Pt<sub>6</sub>CuIn in P4/mmm
functional: DFT-r2SCAN
unscreened Drude plasma frequency ħω_p: 5.75 eV
lowest plasmon energy: 23.81 eV
localised surface plasmon Q factor (−ε<sub>1</sub>/ε<sub>2</sub>) for 633 nm light: 0.46
fraction of incident sunlight absorbed by an opaque specimen: 30 %
visible transmittance T<sub>vis</sub> at a film thickness of 10 nm: 21 %
hyperbolic spectral bandwidth Δ(ħω): 0.00 eV

BaNiCo2Cl8 in P-3
functional: r2SCAN+U shifted to the HSE06 gap
zero-frequency electronic refractive index: 1.83
electronic contribution to the dielectric constant: 3.36
optical constant n at 589 nm: 1.87
double refraction at long wavelengths: 0.001
optical birefringence at 589 nm: 0.001
Abbe coefficient: 30

Re<sub>2</sub>SbO<sub>6</sub> in C2/c
functional: DFT-r2SCAN
ρλ product along the least favorable axis: 366 ×10⁻¹⁶ Ω m²

Sr(BF4)2 in C2/m
functional: DFT-r2SCAN
B quadrupolar coupling constant C<sub>Q</sub> (absolute value): 0.084 MHz
highest zero-field quadrupole resonance frequency of the B nuclei: 0.048 MHz

CuSc2B4O10 in P21/c
functional: r2SCAN shifted to the HSE06 gap
refractive index for 589 nm light polarised parallel to the b-axis: 1.83
refractive index along the a axis at 589 nm: 1.87
n (E ∥ c, λ = 589 nm): 1.90

Ca<sub>2</sub>CoSi<sub>2</sub> in C2/m
functional: DFT-r2SCAN
plasma energy ħω_p: 1.94 eV
rms Fermi velocity ⟨v_F²⟩^(1/2): 2.51 ×10⁵ m/s
product of electrical resistivity ρ and carrier mean free path λ: 35.3 ×10⁻¹⁶ Ω m²
minimum plasma energy ħω_p: 1.53 eV
maximum plasma frequency: 2.43 eV
figure of merit ρλ along the optimal transport axis: 23.4 ×10⁻¹⁶ Ω m²

KHf(CO3)(PO4) in P21
functional: DFT-r2SCAN
formation energy: -2.55 eV/atom

ErVB<sub>4</sub> in Pbam
functional: DFT-r2SCAN
principal component of the electric field gradient at the vanadium site: 5.65 ×10²¹ V/m²
EFG asymmetry parameter η at the V site: 0.87
V quadrupolar coupling constant C<sub>Q</sub> (absolute value): 7.11 MHz
highest zero-field quadrupole resonance frequency of the V nuclei: 1.40 MHz

C<sub>12</sub>H<sub>16</sub>CaK<sub>2</sub>N<sub>12</sub>O<sub>16</sub> in C2/m
functional: DFT-HSE06
computed band-gap energy: 6.19 eV

alluaudite-type KCu<sub>4</sub>(AsO<sub>4</sub>)<sub>3</sub>
functional: r2SCAN+U
mean Bader atomic volume of potassium: 16.7 Å^3
mean Bader atomic volume of copper: 10.6 Å^3
mean Bader atomic volume of arsenic: 7.6 Å^3
mean Bader atomic volume of oxygen: 13.8 Å^3

InF<sub>2</sub> in C2/c
functional: DFT-r2SCAN
band-gap shift per unit pressure: -186 meV/GPa
computed volume deformation potential of the band gap a<sub>V</sub>: 5.06 eV
computed change in the smallest direct energy gap per unit volumetric strain: 5.06 eV
inverse volume compressibility: 27.2 GPa

Ra<sub>4</sub>UN<sub>4</sub> in C2/m
functional: r2SCAN+rVV10
total spin magnetic moment with spin-orbit coupling: 0.24 μB per formula unit

PdPtTe in C2/m
functional: DFT-HSE06
computed fundamental gap including spin–orbit effects: 0.00 eV

Cu<sub>4</sub>Au<sub>4</sub>Al<sub>3</sub> in I4/mmm
functional: DFT-r2SCAN
Cu-3d N(E<sub>F</sub>) per eV per Cu atom: 0.080
Au-5d N(E<sub>F</sub>) per eV per Au atom: 0.063
Al-3p N(E<sub>F</sub>) per eV per Al atom: 0.25

Sr<sub>2</sub>LaNi<sub>4</sub>Ga<sub>2</sub> in C2/m
functional: DFT-r2SCAN
C<sub>11</sub>: 80.4 GPa
C<sub>12</sub>: 34.3 GPa
C<sub>13</sub>: 38.5 GPa
C<sub>22</sub>: 125 GPa
C<sub>23</sub>: 38.2 GPa
C<sub>33</sub>: 64.8 GPa

samarium(III) selenite in P-1
functional: DFT-r2SCAN
effective hole mass 15° away from the [011] direction: 4.4 m_0
effective hole mass 21° away from the [1−11] direction: 7.6 m_0
effective hole mass 7° away from the [11−1] direction: 21 m_0

Ta<sub>5</sub>Tc<sub>4</sub>Os in P4/mmm
functional: DFT-r2SCAN
mean Bader atomic volume of tantalum: 13.5 Å^3
mean Bader atomic volume of technetium: 17.9 Å^3
mean Bader atomic volume of osmium: 20.2 Å^3

MgHfPt<sub>2</sub>Al<sub>2</sub> in P-3m1
functional: DFT-r2SCAN
interband contribution to ε<sub>2</sub> at 0.5 eV: 79
interband contribution to ε<sub>2</sub> at 0.75 eV: 41
interband contribution to ε<sub>2</sub> at 1 eV: 19
interband contribution to ε<sub>2</sub> at 1.25 eV: 12
interband contribution to ε<sub>2</sub> at 1.5 eV: 10
interband contribution to ε<sub>2</sub> at 2 eV: 15

CsSrZnCl5 in C2/c
functional: r2SCAN+rVV10
formation energy: -2.20 eV/atom

Hf<sub>2</sub>Nb<sub>3</sub>P<sub>2</sub> in C2/m
functional: DFT-r2SCAN
CIE 1976 lightness: 77
CIELAB a* (+ red, − green): 2
CIE 1976 b* coordinate: 0.00
C*<sub>ab</sub>: 2

Cr<sub>2</sub>Pt<sub>9</sub>In in P4/mmm
functional: DFT-r2SCAN
Cr-3d N(E<sub>F</sub>) per eV per Cr atom: 1.12
Pt-5d N(E<sub>F</sub>) per eV per Pt atom: 0.91
In-5s N(E<sub>F</sub>) per eV per In atom: 0.042
In-5p N(E<sub>F</sub>) per eV per In atom: 0.092

CaMgSn2Se4 in P2/m
functional: r2SCAN+rVV10
effective electron mass at 2° to the a* axis: 0.22 m_0
effective mass of electrons at an angle of 2° to the crystallographic c axis: 0.27 m_0
effective mass of electrons along the crystallographic b axis: 0.39 m_0

CoZnSn in Pnma
functional: DFT-r2SCAN
electronic density of states at the Fermi level N(E<sub>F</sub>): 0.55 per eV per atom

MgInNpCl6 in P-31c
functional: r2SCAN+rVV10
average volume per atom: 29.9 Å³ per atom

HfZr<sub>2</sub>Pd<sub>4</sub>P<sub>4</sub> in Pm
functional: DFT-r2SCAN
Re(ε) at 633 nm: 11
Im(ε) at 633 nm: 22

C<sub>10</sub>H<sub>10</sub>ClCrNO<sub>3</sub> in P-1
functional: r2SCAN+rVV10
C<sub>44</sub>: 6.3 GPa
C<sub>55</sub>: 12.1 GPa
C<sub>66</sub>: 9.3 GPa
C<sub>14</sub>: -3.3 GPa
C<sub>15</sub>: -4.0 GPa
C<sub>16</sub>: -5.6 GPa

Ba<sub>2</sub>AuIn<sub>3</sub>Al<sub>4</sub> in P-4m2
functional: DFT-r2SCAN
shortest Au–Al distance: 2.73 angstrom
shortest In–Al distance: 2.73 angstrom
shortest Ba–In distance: 3.59 angstrom

CaIn<sub>2</sub>Bi<sub>3</sub> in C2/c
functional: r2SCAN+rVV10
shortest Ca–Bi distance: 3.20 angstrom
shortest In–Bi distance: 3.20 angstrom

Cu<sub>2</sub>ZrTe<sub>2</sub>S in C2/m
functional: DFT-r2SCAN
formation energy: -0.73 eV/atom

CaYAuSn in F-43m
functional: DFT-r2SCAN
per-atom electron population of the occupied Y(4d) states: 2.1
mean energy of the filled yttrium 4d states measured from the Fermi level: -2.71 eV
per-atom electron population of the occupied Au(5d) states: 9.7
mean energy of the filled gold 5d states measured from the Fermi level: -4.82 eV
per-atom electron population of the occupied Sn(5s) states: 1.5
mean energy of the filled tin 5s states measured from the Fermi level: -7.70 eV

barium metastannate in R-3m
functional: r2SCAN shifted to the HSE06 gap
ordinary refractive index at 589 nm: 1.94
n (E ∥ c, λ = 589 nm): 1.96
observed: BaSnO3 (Pm-3m): refractive index = 1.92 (single crystal, at 1800 nm, melt-grown), refractive index = 2.07

Na<sub>2</sub>SnSi<sub>2</sub>O<sub>7</sub> in P-1
functional: DFT-r2SCAN
m<sub>e</sub>* (24° from [110]): 0.45 m_0
electron effective mass along a direction 16° from the reciprocal axis c*: 0.46 m_0
m<sub>e</sub>* (6° from [1−10]): 0.50 m_0